- initially clean Ir(100) after adsorption of 20.4 O atoms per nm², removal of one surface atom as Ir(g), 1.18 nm² cell: RPBE//r2SCAN+rVV10 (remark: not checked against measurements; a rebuilt layer, which a real surface needn't reach; an upper bound; r2SCAN+rVV10's magnetism here may be an artefact; this coverage is unstable against its neighbours, or a lower structure was missed) energy of removal at the most favourable site found, using surface ligands where any are needed 5.94 eV
- Ta3N5 (amorphous), one triplet O2 molecule, at one cell's lowest site, centred 2.54 Å from the nearest atom of the undisturbed glass, closest contact O to Ta 2.36 Å, at rest: r2SCAN+rVV10 (remark: a learned potential made the glass; bonds of the glass change; the search can miss sites where the gas takes an electron or reacts; for the intact gas, which may also react with the glass; the gas is partly an ion, which semilocal DFT favours; some of the gas's spin passes to the glass) molecular Bader charge -0.31 e, spin moment on the molecule normalized to the free-molecule value 0.80, bond length of the molecule 1.250 Å, maximum displacement magnitude among the glass matrix atoms 0.41 Å, host strain energy 0.37 eV
- W (space group Im-3m), dissolved Be: PBEsol on r2SCAN geometries (remark: the same calculation in r2SCAN missed its lab check on differences between solutes) equilibrium activation energy for diffusion by the vacancy mechanism, relative to its most stable site 5.14 eV
- amorphous Al2O3 with a surface fluorine density of 7.2 nm⁻², surface Al atom (bonded to F and 4 O, and to Cl of the adsorbate; 1.9 Å below the adsorbate-free surface's top heavy atom) beside intact adsorbed Cl2, coverage 0.90 per nm²: r2SCAN+rVV10 (remark: one small patch, and a learned potential made the glass; the surface is metastable, as it has a lower form) internuclear distance of the aluminum-fluorine bond 1.80 Å, shortest Al–O bond 1.82 Å, d_max(Al–O) 1.97 Å, interatomic distance of the Al-Cl bond (substrate to adsorbate) 2.63 Å
- the reaction cyclo[CCHCHCHCHCH]* → cyclo[CCCHCHCHCH]* + H* on Si-terminated Mo5Si3(110): RPBE//rev-vdW-DF2 transition-state energy relative to the adsorbed reactant 1.06 eV
- bimolecular gas-phase abstraction step OH + SiCl(CH3)3 → H2O + SiCl(CH2)(CH3)2: PBE0-D3(BJ)//ωB97X-D3(BJ) (remark: the same calculation in ωB97M-V missed its lab check on activation energies) activation enthalpy at 298 K relative to the separated reactants on the doublet surface -14.3 kJ mol⁻¹
- IrSi (space group Pnma), F trapped at a vacancy of Si, F next to 4 Ir: DFT-r2SCAN net Bader charge of fluorine -0.68 e, V_Bader(F) 9.9 Å³
- hydrogen-terminated 4H-SiC(0001) with one Si-H bond per top-layer Si atom, etch step (*C)3Si• + CH3Cl(g) → (*C)3SiCl + CH3(g) (the dangling bond taking Cl from CH3Cl), 0.98 nm² cell: HSE06-D3(BJ)//r2SCAN+rVV10 (remark: on the hexagonally stacked one of this polytype's two terraces) theoretical pre-reaction bandgap of the thin slab with surface states 2.21 eV, highest occupied level of the slab relative to the vacuum level before reaction -5.63 eV, slab LUMO energy vs. vacuum before the reaction step -3.42 eV, theoretical E_gap (thin slab, incl. surface states, TS) 1.68 eV, theoretical electronic band gap of the thin slab model at the end of the step, including surface states, with any evolved gas removed 3.42 eV, highest occupied energy level of the slab relative to vacuum after the reaction step and removal of any gaseous product -6.67 eV
- pristine ruthenium (0001) substrate, O atom (bonded to C and Ru, and to Ru of the surface; O-C 1.39 Å, O-Ru 2.08 Å, O-surface Ru 2.04 Å) of intact adsorbed Ru(acac)3, coverage 0.63 per nm²: RPBE ΔSCF on r2SCAN+rVV10 geometries (remark: its lab check passed, but had no case like this; partly dissociated, with a bond stretched by over 18%) O 1s core-level binding energy relative to EF (calibrated against one experimental peak) 531.25 eV
- Mo (space group Im-3m), randomly placed Ru atoms on Mo sites, 3.0 per 100 lattice sites: LDA on PBEsol geometries DOS at EF 0.69 states/(eV atom)
- the reaction SiHCl3* → SiHCl2* + Cl* on Si-terminated CoSi2(111) precovered with 4.0 (Cp) per nm², 1.49 nm² cell: RPBE//rev-vdW-DF2 (remark: the layer has a lower arrangement that the search missed; the barrier may be too low, as DFT didn't follow the whole path; the reactant is unbound in this method, so this means little) transition-state energy relative to the adsorbed reactant 2.31 eV
- reaction CoCp2* + O* → Co(Cp)* + cyclo[CH(O)CHCHCHCH]* on Co(0001): RPBE//rev-vdW-DF2 (remark: this method puts whole depositions too far uphill) reaction energy relative to isolated adsorbed species, without coadsorbate interactions 0.42 eV